We ran HSE06 on V_In with 3 added H near the a-HfO2/a-In2O3 interface (in the amorphous In2O3, 3.0 Å away from interface 1) (remark: one site in one model; this method missed its lab check) and found that its isotropic 17O hyperfine parameter at the most spin-polarized atom in charge state +1 is -35.4 MHz.
We ran PBEsol on HSE06 geometries on the (P_Si–Ti_Hf) defect complex in hafnon (hafnium(IV) silicate) (charge -2, spin 1/2, about C1 symmetry, nucleus: Si with 4 O at 1.62 to 1.63 Å, 3.46 Å from the atom with the most spin) and found that its Voronoi spin population of the atom is 0.002 electrons.
We ran BEEF-vdW on rev-vdW-DF2 geometries on an ordered monolayer of the thiol C11H22S (R-SH → RS* + ½ H2, R = undec-10-enyl) on bare Ni(111) (3.85 molecules per nm², 1 per cell) (remark: this kind of calculation missed its lab check; such changes were mostly too negative) and found that its work function shift ΔΦ on coating is -0.93 eV.
We ran RPBE//rev-vdW-DF2 on an adlayer of AlF on the Al termination of Ni2Al3(10-11) (slab area 1.21 × 10⁻¹⁴ cm² per cell) (remark: not checked against measurements) and found that its adsorption energy per adsorbate averaged over the adlayer, 0.8 per square nanometre, negative if bound is -1.98 eV, its adsorption energy per adsorbate averaged over the adlayer, 8.3 per square nanometre, negative if bound is -1.70 eV, its adsorption energy per adsorbate averaged over the adlayer, 10.8 per square nanometre, negative if bound is -1.60 eV, its adsorption energy per adsorbate averaged over the adlayer, 11.6 per square nanometre, negative if bound is -1.55 eV and its adsorption energy per adsorbate averaged over the adlayer, 12.4 per square nanometre, negative if bound is -1.47 eV.
We ran HSE06 on H_i near the o-Hf0.5Zr0.5O2(100)/a-Al2O3 interface (z = 5.4 Å into a-Al2O3 (z = 0 at interface 2), nearest bonded atoms 1 O at q = +1 and 2 Al at q = -1) (remark: one site in one model; one charge is only metastable; this method missed its lab check) and found that its position of the +1/0 level above the valence-band top of orthorhombic Hf0.5Zr0.5O2 is 5.62 eV, its (+1/0) charge transition level relative to the o-Hf0.5Zr0.5O2 CBM, measured downward is -0.06 eV, its (+1/0) charge transition level above the VBM of amorphous Al2O3 is 5.34 eV and its depth of the (+1/0) defect level below the conduction band edge of amorphous Al2O3 is 0.09 eV.
When substitutional Nb on the Si site at the C-core 30° Shockley partial in carborundum (SiC) (space group F-43m) (Burgers vector 1/6⟨112⟩, line along ⟨110⟩, glide plane (111), core structure: glide set, with its core atoms paired along the line, one defect per 12.3 Å of line) is calculated with dielectric-dependent r2SCAN hybrid on r2SCAN geometries (remark: the same calculation in r2SCAN missed its lab check in Si), the binding energy to the dislocation in charge state +1 (positive = attractive) is 0.96 eV.
When the (S_P–Vac_Ga) defect complex in cubic gallium monophosphide (charge 0, spin 1, about C3v symmetry, nucleus: Ga with 4 P at 2.34 to 2.37 Å, 2.34 Å from the atom with the most spin, mean of 3 alike) is calculated with PBEsol on HSE06 geometries, the Voronoi spin population of the atom is 0.008 electrons.
When an O atom (neighbours Zn at 1.93 Å (which has 4 O), Zn at 1.96 Å (4 O), In at 2.17 Å (6 O), In at 2.35 Å (6 O)) in amorphous oxide of In and Zn in the atomic ratio 1:2 (defect-free quenched configuration #3, spectral broadening 1 eV, measured ZnO peak used as the energy calibration standard) is calculated with r2SCAN with a full core hole (remark: such values missed their lab check; a learned potential made the glass), the O K-edge onset energy (σ = 0.25 Mb) is 531.57 eV, the centroid energy of the O K-edge absorption spectrum between 528 and 548 eV is 538.59 eV, the E_peak (O K-edge XAS, peak 1 of 4) is 533.5 eV, the E_peak (O K-edge XAS, 2nd of 4 peaks) is 536.7 eV, the O K-edge XANES peak position (peak 3 of 4) is 538.5 eV and the E_peak (O K-edge XAS, peak 4 of 4) is 543.4 eV.
When a Cl atom (bonded to 3 W of the surface; one of 2 alike) of reacted SOCl2 (split into S (on W), O (on W) and 2 × Cl (on W)) on clean (110) surface of tungsten (coverage 0.88 × 10¹⁴ cm⁻²) is calculated with r2SCAN+rVV10 (remark: other products may be lower), the shortest adsorbate–surface Cl–W distance is 2.49 Å, the d_max(Cl–W_surf) is 2.57 Å and the height relative to the topmost heavy atom of the surface before adsorption is 1.9 Å.
We ran optB88-vdW on rev-vdW-DF2 geometries on an ordered monolayer of the carboxylic acid C13H26O2 (R-COOH → RCOO* + ½ H2, R = dodecyl) on clean (100) facet of TiC (grafting density 3.57 molecules/nm², 1 per simulation cell) (remark: not checked against measurements) and found that its ΔE_rxn per molecule (vs uncoated surface + gas, negative if favourable) is -2.53 eV.
We ran optB88-vdW//rev-vdW-DF2 on the reaction Ir(CH2CHCH2)(CH2CCH2)* → Ir(CH2CHCH2)* + CH2CCH2* on Si-terminated IrSi(011) (axes b < a < c) precovered with 15.3 Si per nm² (1.57 nm² cell) (remark: the same calculation in rev-vdW-DF2 missed its lab check on clean surfaces' barriers; the surface itself rearranges; an adsorbed state may be short-lived; the saddle has no imaginary mode on a rigid slab; the layer is metastable; the saddle is mainly another motion than the bond's breaking) and found that its transition-state energy relative to the separately adsorbed products is 2.55 eV.
We ran LAK on r2SCAN geometries on a Ga atom (bonded to 5 O; 2.76 Å from the defect) at an O vacancy holding two H (charge +2; as one H on metal and a hydroxyl; the missing O was bonded to 1 In and 2 Ga; nearest metals Ga at 1.9 Å, In at 1.9 Å, Ga at 3.1 Å, Ga at 3.2 Å and Ga at 3.6 Å) in In-Ga-Zn oxide (amorphous, 2:3:1 metal atomic ratio) (remark: such values missed their lab check; a learned potential made the glass; includes a lasting rearrangement of the glass) and found that its nuclear quadrupole coupling constant C_Q of ⁷¹Ga is -18.0 MHz.
We ran r2SCAN on HSE06 geometries on N on O's site next to N on O's site in α-quartz GeO2 (space group P3121) (charge +1, spin 1/2, about C1 symmetry, nucleus: N with 1 N at 1.35 Å and 2 Ge at 1.95 to 1.96 Å, part of the defect and with the most spin) (remark: in a test radical the isotropic part was over 25% off the all-electron value) and found that its ¹⁴N isotropic hyperfine coupling constant is 40.7 MHz and its ¹⁴N dipolar HFCC A_dip (A∥ = A_iso + 2A_dip) is 26.3 MHz.
We ran r2SCAN on Zr on Hf's site next to interstitial H in HfO2 (space group Pca21) (charge -1, C1 symmetry, local vibrational mode: the 3rd highest of 3) and found that its harmonic frequency shift on replacing the defect's hydrogen with deuterium is -267.9 cm⁻¹ and its H/D wavenumber ratio in the harmonic approximation on deuteration of the defect is 1.318.
When a ZrSSe (Se-Zr-S from the bottom) on GaSe bilayer with the GaSe layer on AbbA and the ZrSSe layer on CaB sites (stacking listed bottom to top, anions in uppercase, layers strained to a common in-plane lattice constant) is calculated with rev-vdW-DF2 with spin-orbit coupling (remark: not checked against measurements), the valence band edge E_v relative to the upper vacuum level (at fractional position 0.14 along the line from Γ to K) is -5.800 eV, the fraction of the VBM state localized on layer 1 from the bottom is 83 %, the fraction of the VBM state localized on layer 2 from the bottom is 17 %, the CB edge position (M point) vs. top vacuum level is -5.297 eV, the contribution of layer 1 from the bottom to the conduction band minimum is 1 % and the contribution of layer 2 from the bottom to the conduction band minimum is 99 %.
When the As primary knock-on atom (PKA) in ordered In0.5Ga0.5As (CuAu-ordered zinc blende, struck atom bonded to 2 Ga and 2 In, 144-atom supercell at 0 K, kick along [-1 0.89 0.53], 12° off the nearest bond, aimed 0.5 Å wide of the Ga atom 2.4 Å ahead) is calculated with r2SCAN molecular dynamics (remark: not checked against measurements), the stored energy of the relaxed damage for a recoil energy of 10.9 eV is 4.66 eV and the stored energy of the relaxed damage for a recoil energy of 11.9 eV is 4.65 eV.